DFT results

Q: What does r2SCAN give for ordered CaZr0.5Ti0.5SiO5 (space group P-1, triclinic)?
A: The lattice contribution to the thermal conductivity along a at 300 K (Boltzmann transport, r2SCAN functional) is 3.25 W/m-K, the BTE-calculated b-direction phonon thermal conductivity κ_ph at 300 K in r2SCAN is 3.63 W/m-K, the lattice contribution to the c-axis thermal conductivity at 300 K from Boltzmann transport theory at the r2SCAN level is 2.90 W/m-K, the phonon mean free path at 50% cumulative lattice thermal conductivity at 300 K (BTE, r2SCAN) is 6.7 nm, the isotopically pure average lattice thermal conductivity at 300 K (r2SCAN, BTE) is 3.30 W/m-K and the fractional four-phonon contribution to the inverse lifetime of heat-carrying phonons at 300 K from Boltzmann transport theory at the r2SCAN level is 13.0 %.

Task: estimate the derived from AMSET without the carriers' screening of phonons (r2SCAN's bands fitted to HSE06's, with spin-orbit coupling), and from the phonons' Boltzmann equation (r2SCAN+rVV10) result for antiperovskite Sr3SbN.
Answer: p-type zT_max at 600 K with κ_lat extrapolated from 300 K 0.167

Task: estimate the r2SCAN, from the optical spectrum result for SrPtSn3 (space group I4mm, tetragonal) (wavelength: 827, thickness: 10).
Answer: free-carrier plasma frequency ω_p 4.24 eV

Q: What does HSE06 give for Cu2CdSnTe2S2 (space group Fmm2, orthorhombic)?
A: The mean atomic volume is 25.8 Å³ per atom.